[AM05] Pb2ZnSSe2 [Imm2] (remark: without LO-TO splitting): ω_max(Γ) = 276 cm-1
[r²SCAN] AgAlO2 [P63/mmc]: bulk modulus B = 176 GPa
[HSE] magnesium gallate (MgGa2O4) [Cmcm], on the lattice of MgAl2O4: theoretical band gap = 5.77 eV
[HSE] NaLuO2 [P6_3/mmc]: theoretical minimum direct band gap = 5.321 eV